## CoCr$_3$P$_4$O$_{16}$ in Pm, no. 6
r²SCAN+U results
elastic constant C$_{11}$: 169 GPa
elastic constant C$_{12}$: 31.9 GPa
elastic constant C$_{13}$: 62.5 GPa
elastic constant C$_{22}$: 175 GPa
elastic constant C$_{23}$: 18.6 GPa
elastic constant C$_{33}$: 188 GPa

## Ga$_4$Zn$_3$IrLa$_2$ in P-4m2, no. 115
DFT (r2SCAN) results
elastic constant C$_{11}$: 138 GPa
elastic constant C$_{12}$: 46.8 GPa
elastic constant C$_{13}$: 79.1 GPa
elastic constant C$_{33}$: 129 GPa
elastic constant C$_{44}$: 46.6 GPa
elastic constant C$_{66}$: 38.4 GPa

## Ir$_6$Ta$_7$B$_8$ in P6/m, no. 175
DFT (r2SCAN) results
elastic constant C$_{11}$: 558 GPa
elastic constant C$_{12}$: 157 GPa
elastic constant C$_{13}$: 280 GPa
elastic constant C$_{33}$: 367 GPa
elastic constant C$_{44}$: 182 GPa

## AuLaCaTe$_3$ in P2$_1$/m, no. 11
r²SCAN+rVV10 results
elastic constant C$_{44}$: 14.5 GPa
elastic constant C$_{55}$: 14.0 GPa
elastic constant C$_{66}$: 25.3 GPa
elastic constant C$_{15}$: -2.3 GPa
elastic constant C$_{25}$: -0.1 GPa
elastic constant C$_{35}$: -0.4 GPa

## NiLa$_2$Ge$_2$ in C2/m, no. 12
DFT (r2SCAN) results
elastic constant C$_{44}$: 41.9 GPa
elastic constant C$_{55}$: 25.7 GPa
elastic constant C$_{66}$: 29.8 GPa
elastic constant C$_{15}$: -6.4 GPa
elastic constant C$_{25}$: 11.8 GPa
elastic constant C$_{35}$: 7.5 GPa

## AlBa$_3$S$_4$Cl in Pnma, no. 62
r²SCAN+rVV10 results
elastic constant C$_{44}$: 28.0 GPa
elastic constant C$_{55}$: 21.4 GPa
elastic constant C$_{66}$: 21.0 GPa

## AgSb(PO4)2 in P-3
DFT (r2SCAN) results
elastic constant C$_{15}$: 0.3 GPa

## Sc$_5$YS$_6$ in C2/m, no. 12
DFT (r2SCAN) results
elastic constant C$_{46}$: 34.5 GPa

## MgSc$_3$N in Pm-3m, no. 221
DFT (r2SCAN) results
elastic constant C$_{11}$: 151 GPa
elastic constant C$_{12}$: 69.2 GPa
elastic constant C$_{44}$: 84.8 GPa

## GdO$_2$ in C2/m, no. 12
DFT (r2SCAN) results
elastic constant C$_{46}$: 15.4 GPa

## VCs$_3$O$_3$Se in P2$_1$/m, no. 11
r²SCAN+rVV10 results
elastic constant C$_{11}$: 33.4 GPa
elastic constant C$_{12}$: 13.7 GPa
elastic constant C$_{13}$: 19.4 GPa
elastic constant C$_{22}$: 49.1 GPa
elastic constant C$_{23}$: 19.4 GPa
elastic constant C$_{33}$: 55.0 GPa

## ZrHf$_2$S$_6$ in C2/m, no. 12
r²SCAN+rVV10 results
elastic constant C$_{46}$: 26.9 GPa

## ZrCuTlSe$_3$ in Cmcm, no. 63
DFT (r2SCAN) results
elastic constant C$_{44}$: 9.1 GPa
elastic constant C$_{55}$: 29.2 GPa
elastic constant C$_{66}$: 22.4 GPa

## Au$_2$LaSrGe$_2$ in Imm2, no. 44
DFT (r2SCAN) results
elastic constant C$_{44}$: 32.3 GPa
elastic constant C$_{55}$: 41.8 GPa
elastic constant C$_{66}$: 32.1 GPa

## CoMoB$_3$ in Cmcm, no. 63
DFT (r2SCAN) results
elastic constant C$_{44}$: 192 GPa
elastic constant C$_{55}$: 173 GPa
elastic constant C$_{66}$: 179 GPa

## TiSrH$_5$ in Pnma, no. 62
DFT (r2SCAN) results
elastic constant C$_{44}$: 35.1 GPa
elastic constant C$_{55}$: 31.7 GPa
elastic constant C$_{66}$: 26.9 GPa

## La$_2$SbO$_5$F in P2$_1$/c, no. 14
DFT (r2SCAN) results
elastic constant C$_{44}$: 57.2 GPa
elastic constant C$_{55}$: 43.3 GPa
elastic constant C$_{66}$: 67.5 GPa
elastic constant C$_{15}$: 13.1 GPa
elastic constant C$_{25}$: -9.2 GPa
elastic constant C$_{35}$: 10.9 GPa

## Pd2PtAu8 in C2/m
DFT (r2SCAN) results
elastic constant C$_{11}$: 222 GPa
elastic constant C$_{12}$: 154 GPa
elastic constant C$_{13}$: 132 GPa
elastic constant C$_{22}$: 197 GPa
elastic constant C$_{23}$: 153 GPa
elastic constant C$_{33}$: 225 GPa

## Sc$_2$Ba$_9$Si$_6$O$_{24}$ in R-3, no. 148
DFT (r2SCAN) results
elastic constant C$_{15}$: -5.7 GPa

## Al$_3$CuNi$_2$Hf$_3$ in P-62m, no. 189
DFT (r2SCAN) results
elastic constant C$_{11}$: 246 GPa
elastic constant C$_{12}$: 63.2 GPa
elastic constant C$_{13}$: 148 GPa
elastic constant C$_{33}$: 152 GPa
elastic constant C$_{44}$: 119 GPa

## orthorhombic CuK2Se4Ta in Fddd, #70
r²SCAN+rVV10 results
elastic constant C$_{11}$: 73.6 GPa
elastic constant C$_{12}$: 15.4 GPa
elastic constant C$_{13}$: 14.4 GPa
elastic constant C$_{22}$: 32.8 GPa
elastic constant C$_{23}$: 9.8 GPa
elastic constant C$_{33}$: 37.6 GPa

## alpha-AlF3 in R-3c
DFT (r2SCAN) results
elastic constant C$_{11}$: 121 GPa
elastic constant C$_{12}$: -41.9 GPa
elastic constant C$_{13}$: 34.9 GPa
elastic constant C$_{33}$: 190 GPa
elastic constant C$_{44}$: 86.3 GPa
elastic constant C$_{14}$: -32.0 GPa

## Rh5GaAl4 in P4/mmm
DFT (r2SCAN) results
elastic constant C$_{11}$: 348 GPa
elastic constant C$_{12}$: 150 GPa
elastic constant C$_{13}$: 150 GPa
elastic constant C$_{33}$: 348 GPa
elastic constant C$_{44}$: 116 GPa
elastic constant C$_{66}$: 116 GPa

## AlPd$_2$Sc$_3$ in P4/mmm, no. 123
DFT (r2SCAN) results
elastic constant C$_{11}$: 144 GPa
elastic constant C$_{12}$: 78.7 GPa
elastic constant C$_{13}$: 95.1 GPa
elastic constant C$_{33}$: 88.5 GPa
elastic constant C$_{44}$: 55.1 GPa
elastic constant C$_{66}$: 57.5 GPa

## ZrRhB4 in Pbam
DFT (r2SCAN) results
elastic constant C$_{11}$: 486 GPa
elastic constant C$_{12}$: 162 GPa
elastic constant C$_{13}$: 145 GPa
elastic constant C$_{22}$: 517 GPa
elastic constant C$_{23}$: 140 GPa
elastic constant C$_{33}$: 452 GPa

## Pt$_3$Ca$_2$Si in P6$_3$/mmc, no. 194
DFT (r2SCAN) results
elastic constant C$_{11}$: 260 GPa
elastic constant C$_{12}$: 80.1 GPa
elastic constant C$_{13}$: 77.6 GPa
elastic constant C$_{33}$: 226 GPa
elastic constant C$_{44}$: 38.2 GPa

## InHfSbO6 in P-31c
DFT (r2SCAN) results
elastic constant C$_{11}$: 324 GPa
elastic constant C$_{12}$: 151 GPa
elastic constant C$_{13}$: 113 GPa
elastic constant C$_{33}$: 193 GPa
elastic constant C$_{44}$: 78.2 GPa
elastic constant C$_{15}$: -2.7 GPa

## ZnRu$_5$Sc$_6$ in Immm, no. 71
DFT (r2SCAN) results
elastic constant C$_{44}$: 51.9 GPa
elastic constant C$_{55}$: 74.2 GPa
elastic constant C$_{66}$: 50.9 GPa

## Sc2ZrIr3 in P4/mmm
DFT (r2SCAN) results
elastic constant C$_{11}$: 285 GPa
elastic constant C$_{12}$: 107 GPa
elastic constant C$_{13}$: 138 GPa
elastic constant C$_{33}$: 273 GPa
elastic constant C$_{44}$: 77.6 GPa
elastic constant C$_{66}$: 72.5 GPa

## C$_{14}$H$_{12}$CdN$_4$O$_5$S$_2$ in C2/c, no. 15
r²SCAN+rVV10 results
elastic constant C$_{44}$: 7.2 GPa
elastic constant C$_{55}$: 10.1 GPa
elastic constant C$_{66}$: 9.8 GPa
elastic constant C$_{15}$: -11.7 GPa
elastic constant C$_{25}$: -7.0 GPa
elastic constant C$_{35}$: -2.7 GPa

## ordered ScSb$_{0.25}$As$_{0.75}$ in Cmmm, no. 65
DFT (r2SCAN) results
elastic constant C$_{44}$: 42.3 GPa
elastic constant C$_{55}$: 79.0 GPa
elastic constant C$_{66}$: 41.8 GPa

## BaLaMg2In2 in P-3m1
DFT (r2SCAN) results
elastic constant C$_{11}$: 88.6 GPa
elastic constant C$_{12}$: 17.2 GPa
elastic constant C$_{13}$: 14.6 GPa
elastic constant C$_{33}$: 51.9 GPa
elastic constant C$_{44}$: 18.4 GPa
elastic constant C$_{14}$: -0.2 GPa